Task: estimate the PW91 result for Ge3Sn2SiN8 [Pm, No. 6] (remark: doubtful: it includes the strain energy of another functional's geometry).
Answer: excess enthalpy over a mechanical mixture of P-6 Ge3Si3N8 and P-6 Ge3Sn3N8 55.51 meV/atom